{"formula": "AlGa3P4", "sg": "Amm2", "xc": "HSE06", "remark": "doubtful: it includes the strain energy of another functional's geometry", "energy of mixing ΔE_mix (reference states: AlP and GaP, both in space group P42/mnm) [meV per atom]": 2.488}
{"formula": "Al3GaP4", "sg": "Amm2, #38", "xc": "PBEsol+D3(BJ)", "energy of mixing ΔE_mix (reference states: AlP and GaP, both in space group P42/mnm) [meV per atom]": 2.669}